Simulation summary

| formula | symmetry | system | theory | remark | result |
|---|---|---|---|---|---|
| cassiterite (SnO₂) | - | Se-for-O substitution (Se_{O}), 6.25% Se | HSE06 | - | unit-cell parameter a 4.867 Å; c 3.231 Å; mean distance between the dopant and its 3 nearest neighbours 2.448 Å; atomic volume change ΔΩ/Ω_0 6.051 % |
| Mo₄Ni₃ | Cmmm | - | HSE06 | doubtful: the cells may be in different spin or electronic states, so their differences needn't come from the stated change | density of electronic states g(E) within roughly 0.4 eV on either side of the Fermi level 0.807 states/eV per atom |
| Sc3RuAg2 | P4/mmm | (110) surface, 4.6 Å film | HSE06 | - | E_vac − E_F 3.47 eV |
| (110)-oriented Ti₃Ni₅ surface | P4/mmm | 4.3 Å film | HSE06 | - | calculated E_gap 0.00 eV |
| Cd3HgS2Se2 | R3m | (11-20) surface, 10.5 Å film | r²SCAN+D4 | - | calculated smallest direct gap 1.413 eV |
| SiSbTe₃ | R3̄ | - | SevenNet-l3i5+D3(BJ) (machine-learned potential) | - | formation energy -0.11 eV atom⁻¹ |
| (100)-oriented Ir₄Ni surface | I4/m | 11.9 Å film | r²SCAN | - | density of electronic states g(E) within roughly 0.2 eV on either side of the Fermi level 1.201 states/eV per atom |
| Nb₂CN | Imm2 | S-for-N substitution (S_{N}), 12.5% S | r²SCAN | - | unit-cell parameter a 3.028 Å; b 5.783 Å; c 5.244 Å; mean distance between the dopant and its 6 nearest neighbours 2.385 Å; atomic volume change ΔΩ/Ω_0 2.692 % |